Computed values

| formula | space group | case | theory | remark | surface energy [J/m^2] |
|---|---|---|---|---|---|
| Co5Fe | P4/mmm | (110) surface plane, film thickness 10.4 Å | MACE-MPA-0 (machine-learned potential) | - | 2.4 |
| HfSi2Ti2 | P4/mbm | (101) surface plane, film thickness 7.5 Å | PET-OMat-S (machine-learned potential) | - | 2.3 |
| BaCo2Si2 | I4/mmm | (101) surface plane, film thickness 11.1 Å | DFT (LDA) | doubtful: it includes the strain energy of another functional's geometry | 1.6 |
| RuIn3 | P42/mnm | (100) surface, 10.5 Å film | PET-OMat-S (machine-learned potential) | - | 1.3 |
| CuGa4Pt | P4/mmm | (101) surface plane, film thickness 13.5 Å | HISS+SOC | doubtful: it includes the strain energy of another functional's geometry | 1.0 |
| MnNi5 | Cmmm | (010) surface plane, film thickness 10.5 Å | HSEsol | doubtful: it includes the strain energy of another functional's geometry | 2.3 |
| CuNb2 | I4/mcm | (101) surface plane, film thickness 9.5 Å | DFT (LDA) | doubtful: it includes the strain energy of another functional's geometry | 2.6 |
| In2Ir | I4/mcm | (100) surface plane, film thickness 12.8 Å | DFT-PBEsol | - | 1.3 |
| AgS2 | Pa-3 | (001) surface plane, film thickness 9.2 Å | BEEF-vdW | doubtful: it includes the strain energy of another functional's geometry | 0.3 |
| CoPTi | Pnma | (010) surface plane, film thickness 5.3 Å | PET-OMat-S (machine-learned potential) | - | 2.4 |
| La3In2Ge | P-3m1 | (10-10) surface, 14.0 Å film | DFT (r2SCAN) | - | 0.9 |
| Y2RhPd | Fm-3m | (110) surface, 9.7 Å film | DFT-PBEsol | - | 1.2 |
| Y2SiSe | R-3m | (11-20) surface, 12.1 Å film | DFT-PBEsol | - | 1.4 |
| La2YIn3Te6 | C2/m | (010) surface, 13.3 Å film | DFT (LDA) | doubtful: it includes the strain energy of another functional's geometry | 0.6 |
| LiTiSi2O6 | C2/c | (001) surface, 5.0 Å film | hybrid DFT (HSE06) | - | 1.8 |
| Ca4Mg | I4/m | (110) surface plane, film thickness 6.8 Å | hybrid DFT (HSE06) | doubtful: it includes the strain energy of another functional's geometry | 0.5 |